First-principles data

Q: What does DFT-PBE give for PbSiC2 (P3m1) (P3m1 ordering, 12% unlike pairs)?
A: The heat of formation is 0.9 eV/atom.

Task: estimate the DFT-PBE result for HfZr3O8 (P-4m2) (-2.4% biaxial strain in the (001) plane).
Answer: energy relative to the unstrained structure 23.31 meV/atom and direction-averaged in-plane stress σip (positive for tension) -14.17 GPa

Q: What does DFT-PBEsol give for 6H-carborundum ((11-20) biaxial strain, ε = -2.4%)?
A: The electron band mass is 0.42 m₀.
As measured, unstrained SiC (6H, P63mc) has an electron mass of 0.61 m_e.

Q: What does DFT-PBE give for GaAl3N4 (P-43m)?
A: The mean atomic volume is 11 A^3/atom.